## NiP2Ti (Pnma)
DFT-r2SCAN results
bulk modulus K: 154 GPa